DFT results

Within HSE06@PBE, BaSrHfZrO6 (No. 99) (1:1 superlattice) is found to have a theoretical band gap Eg of 5.19 eV. Within r²SCAN, KGeSb (No. 186) is found to have a theoretical band gap Eg of 0.50 eV. Within LDA, WMoS2Te2 (No. 156) is found to have a theoretical band gap Eg of 0.45 eV. YBiO2Cl2 (No. 99) (1:1 superlattice) was studied in HSE06@PBE, where its theoretical band gap Eg equals 4.02 eV. Within HSE, La2Te2BrCl (P21/c) (2 + 2 superlattice) is found to have a theoretical band gap Eg of 1.51 eV. Pb3CdSe4 (No. 12) was studied in HSE06@PBE, where its theoretical band gap Eg equals 1.24 eV. WMoSe2TeS (P3m1) (2 + 2 superlattice) was studied in HSE06@PBE, where its theoretical band gap Eg equals 0.65 eV. Sn4SSe2Te (No. 47) was studied in LDA, where its theoretical band gap Eg equals 0.00 eV.